First-principles data

Q: What does HSE06 on r2SCAN geometries give for an O atom (bonded to 2 In and 2 Zn; 3.20 Å from the defect) at interstitial H (charge +1; as a hydroxyl; nearest metals Ga at 2.4 Å, In at 2.6 Å, In at 2.8 Å, Zn at 2.9 Å and Ga at 3.1 Å) in a-InGaZnO4 model prepared by cooling at 270 K/ps (remark: such values missed their lab check; a learned potential made the glass)?
A: The quadrupole coupling C_Q of ¹⁷O is -2.41 MHz.